Relaxed structures from a DFT study of the reaction SiH2I2* → SiHI2* + H* on Si-terminated TaSi2(10-12) precovered with 7.9 CH3O per nm²

They can include metastable forms and reference structures, such as a clean host or a free molecule. Learned potentials proposed many of the starting structures, and made any amorphous part.

A slab (C12H36O12Si60Ta27), relaxed in rev-vdW-DF2 with the first 45 atoms held:
147
Lattice="14.3049 0 0 -4.6427 10.6756 0 0 0 25" pbc="T T F"
Si 10.787 1.638 6
Si 6.519 2.264 6.038
Si -0.298 5.197 6
Si 9.74 5.822 6.038
Si 2.923 8.755 6
Si -1.344 9.381 6.038
Si 13.721 0.529 6.488
Si 2.636 4.087 6.488
Si 5.857 7.646 6.488
Ta 8.317 0.564 6.88
Si 4.068 1.101 6.86
Ta 11.538 4.123 6.88
Si 7.289 4.66 6.86
Ta 0.454 7.681 6.88
Si 10.509 8.218 6.86
Ta 0.257 3.004 7.31
Ta 3.478 6.563 7.31
Ta 6.698 10.121 7.31
Ta 1.67 0.107 7.74
Ta 4.891 3.665 7.74
Ta 8.112 7.224 7.74
Si 9.069 3.049 7.759
Si -2.015 6.607 7.759
Si 1.205 10.166 7.759
Si 12.182 1.921 8.132
Si 1.098 5.48 8.132
Si 4.319 9.038 8.132
Si 6.761 2.045 8.581
Si 2.493 2.671 8.62
Si 9.981 5.604 8.581
Si 5.714 6.229 8.62
Si -1.103 9.162 8.581
Si 8.935 9.788 8.62
Si 9.695 0.936 9.069
Si -1.389 4.494 9.069
Si 1.831 8.053 9.069
Si 0.042 1.508 9.442
Si 3.263 5.067 9.442
Si 6.483 8.625 9.442
Ta 4.291 0.971 9.461
Ta 7.512 4.53 9.461
Ta 10.733 8.088 9.461
Ta 10.536 3.411 9.891
Ta -0.548 6.97 9.891
Ta 2.672 10.528 9.891
Ta 11.921 0.514 10.255
Si 5.034 3.413 10.347
Si 8.252 6.992 10.298
Ta 4.084 7.635 10.271
Ta 0.871 4.069 10.377
Si -2.805 10.578 10.356
Si 8.169 2.337 10.664
Si 11.387 5.877 10.685
Si 0.311 9.444 10.743
Si 4.919 10.185 11.119
Si 2.805 2.396 11.188
Si 5.929 6.023 11.239
Si 1.737 6.679 11.155
Si 9.092 9.547 11.159
Si 12.8 3.081 11.281
Si 5.653 1.304 11.681
Si 8.878 4.913 11.674
Si -2.187 8.46 11.703
Ta 3.487 4.925 12.032
Ta 6.706 8.52 11.997
Ta 0.194 1.345 12.057
Si 10.319 1.857 12.13
Si -0.727 5.499 12.072
Si 2.489 9.037 12.176
Ta 6.568 3.805 12.35
Ta 9.73 7.358 12.376
Ta 3.345 0.187 12.565
Ta 7.934 0.885 12.778
Ta 11.113 4.388 12.797
Si 4.352 7.385 12.828
Si 12.094 0.191 12.876
Ta 0.114 7.981 12.879
Si 7.439 6.223 13.208
Si -3.782 9.789 13.236
Si 1.661 3.129 13.273
Si 1.413 5.679 13.368
Si -2.381 6.71 13.48
Si 8.843 3.335 13.561
Si 4.939 9.709 13.683
O 4.803 3.794 13.779
Si 3.707 2.283 14.053
Si 0.674 10.245 14.22
Si 13.369 2.007 14.293
O -2.43 10.049 14.367
O 12.223 3.333 14.459
O 1.309 7.016 14.51
O 6.731 0.569 14.569
O 0.795 4.456 14.565
O -1.352 7.5 14.603
O 12.16 0.699 14.743
H 5.39 5.543 14.719
C 5.011 4.558 15.009
H 7.624 9.333 15.115
H 2.564 8.522 15.211
H 3.235 6.878 15.261
C 2.321 7.47 15.409
O 4.989 9.482 15.38
H 4.047 4.666 15.523
H 5.936 7.609 15.456
H 7.539 2.143 15.627
H 5.74 4.036 15.643
H 11.001 4.498 15.646
C 7.883 10.277 15.614
H 1.565 0.816 15.714
O 4.135 2.071 15.678
C -2.63 10.488 15.708
C 7.129 1.144 15.834
O -0.152 2.057 15.779
C 11.698 3.658 15.764
O 0.309 9.722 15.787
H 8.964 10.282 15.803
C 1.239 4.534 15.928
H 2.209 5.044 16.004
C -1.327 7.28 16.012
C 5.42 8.341 16.105
H 11.137 2.798 16.167
H -3.308 9.778 16.214
H -1.66 10.492 16.214
H 7.915 0.516 16.281
H 1.328 3.52 16.318
H -1.979 6.43 16.266
H -0.299 7.063 16.323
H 12.519 3.944 16.437
H 1.959 7.354 16.445
H 6.256 1.24 16.484
H 0.495 5.098 16.51
H -1.682 8.18 16.531
H 4.561 7.846 16.589
H 7.321 10.383 16.55
H 6.117 8.648 16.902
C 3.707 2.427 16.971
C -0.491 1.857 17.137
H 3.65 3.518 17.12
C 0.757 9.7 17.119
H 2.719 1.992 17.204
H 1.855 9.649 17.202
H 12.746 1.643 17.291
H 0.093 1.011 17.542
H 0.336 8.811 17.622
H 4.433 2.031 17.701
H -0.237 2.759 17.721
H 0.41 10.589 17.675
